HSE06 predicts that Ni on Si's site in 3C-SiC (space group F-43m) (3C polytype, charge -1, spin 3/2, about Td symmetry, nucleus: C with 3 Si at 1.85 Å and 1 Ni at 1.98 Å, 1.98 Å from the atom with the most spin, mean of 4 alike) has an A_iso(¹³C) of 16.8 MHz, a ¹³C anisotropic hyperfine parameter b (A∥ = a + 2b) of 5.84 MHz, a net spin within the atom's Voronoi cell of 0.208 electrons, a site-projected net spin of s character (PAW sphere) of 0.010 electrons and a p-projected spin magnetization within the atom's PAW sphere of 0.104 electrons.

DD-PBE0 on HSE06 geometries gives Mo_C in cubic diamond (C) (charge +1, spin 1/2, about C2v symmetry, nucleus: C with 4 C at 1.50 to 1.56 Å, 2.63 Å from the atom with the most spin, mean of 4 alike) an A_iso(¹³C) of 25.9 MHz, a ¹³C anisotropic hyperfine parameter b (A∥ = a + 2b) of 2.23 MHz and a net spin within the atom's Voronoi cell of 0.016 electrons.